DFT results

Formula	Space group	Theory	Formation energy [eV per atom]
hexagonal Cu3Co2ScO6	P63/mcm, no. 193	r²SCAN+U	-1.6
K3AgAl4O8	P212121	r²SCAN+rVV10	-2.7
rhombohedral BaMg4SnSb2	R-3m, no. 166	HSE	-0.7
monoclinic Ag2AuGe2Si3P6	Cm, no. 8	r²SCAN	0.0
tetragonal SrBiHfO4	I4mm, no. 107	r²SCAN	-2.6
orthorhombic AgInGaAsS2	Imm2, no. 44	HSE	-0.5
monoclinic K7Ba5Cu7O12	Cm, no. 8	HSE	-1.5
orthorhombic PdGeSe	Pca21, no. 29	r²SCAN	-0.4
tetragonal Mo2Tc5Ge2	I4/mmm, no. 139	r²SCAN	-0.1
LiIn2Bi	P4/mmm	r²SCAN	-0.2
triclinic Mg2Zn2Si3As6S	P1, no. 1	r²SCANh	-0.5
rhombohedral ZnTaWN3	R3m, no. 160	r²SCAN+rVV10	-0.8
trigonal YAlTeO6	P-31c, no. 163	r²SCAN	-2.6
tetragonal MgAl2SnP4	I-4, no. 82	r²SCAN	-0.6
orthorhombic TiMnPt2Si2	Pmn21, no. 31	r²SCAN	-0.8
monoclinic YCu3Sc2S6	P2/m, no. 10	r²SCAN	-1.5
NaSiB3	R-3m	r²SCAN+rVV10	-0.1
tetragonal ZnBe4Se5	I-4, no. 82	r²SCAN	-0.9
kesterite Ag2ZnSnTe4	-	r²SCAN	-0.3
monoclinic CuCdGaS3	Cm, no. 8	HSE	-0.7
GaAl4P5	Imm2	HSE	-0.7
Na6LaBi3	R-3m	HSE	-0.6
tetragonal HfMnFe2Co4	P4/mmm, no. 123	r²SCAN	-0.3
tetragonal Ba2FeO4	I4/mmm, no. 139	r²SCAN	-2.4
Tc3CO	P-3m1	r²SCAN	-0.5
rhombohedral AlGeSi3Te	R-3m, no. 166	r²SCAN+rVV10	-0.1
rhombohedral Li6TaTe4I3	R3, no. 146	PBE0	-1.0
Zn3AlPS3	R3m	r²SCAN	-0.9
trigonal LiHf4Al4C7	P-3m1, no. 164	r²SCAN	-0.6
orthorhombic RhSn3	Cmce, no. 64	r²SCAN	-0.3
monoclinic Ba3CaAlO4(AsO4)	Pc, no. 7	r²SCAN	-2.8
cubic Fe4Co4BeAl3Si4	P-43m, no. 215	r²SCAN	-0.4